DFT results

According to PBEsol+D3(BJ), InBi in P4/nmm, tetragonal (+3% biaxial strain in the (100) plane) (remark: doubtful) has an average band velocity magnitude at E$_{F}$ of 6.648 10⁵ m/s. At the DFT (PBEsol) level, NaRa2ReO6 in Fm-3m shows a formation enthalpy of -2.32 eV/atom. According to PET-OMat-S (machine-learned potential), CoCuAuAgSn$_{4}$ in Cm, monoclinic has a bulk elastic modulus of 76 GPa. According to SevenNet-l3i5 (machine-learned potential), Ag$_{3}$HgSe$_{2}$ in R32, rhombohedral (remark: doubtful: it relaxed to a cell whose proportions differ from the given one's by over 8%) has a cell volume per atom of 23.4 Å³ per atom. At the HSE06 hybrid DFT level, Hf$_{2}$SiGeO$_{8}$ in I-4m2, tetragonal shows a formation enthalpy of -3.07 eV/atom. At the r2SCAN meta-GGA level, VTa$_{8}$ in I4/mmm, tetragonal shows a cell volume per atom of 17.6 Å³ per atom. According to r2SCAN+SOC, ZrCrIr$_{6}$ in P4/mmm, tetragonal has a net magnetic moment μ of 0.17 Bohr magnetons per atom. According to HISS, W2Pt4Ni3 in C2/m (+2.4% uniaxial strain along [100], other dimensions held) has an electronic density of states near the Fermi level (within about 0.2 eV) of 0.338 states/eV per atom. According to revM11, SrN$_{6}$ in P2$_{1}$/m, monoclinic (+1% uniaxial strain along [100]) has a calculated bandgap of 10.34 eV. According to r2SCAN meta-GGA, IrNi$_{2}$Cu$_{2}$Al$_{5}$ in P4mm, tetragonal has a bulk elastic modulus of 171 GPa. Experimentally, unstrained NiAs (niccolite, P63/mmc) has a band gap of 0 eV (metallic, no gap). According to DFT-LDA, nickeline (NiAs) in P63/mmc (+3% biaxial strain in the (10-10) plane, other dimensions held) has a calculated bandgap of 0.00 eV. At the HSE06 hybrid DFT level, CuGa4AlTe8 in P-42m (-3% uniaxial strain along [001]) shows a unit-cell parameter a of 5.993 angstrom, a lattice parameter c of 11.68 angstrom, a theoretical density of 5.501 g/cm3, an average distance from each atom to its closest neighbor of 2.606 angstrom, a d$_{min}$(Al–first shell) of 2.627 angstrom and a distance from aluminum to the furthest atom in its first coordination sphere of 2.627 angstrom.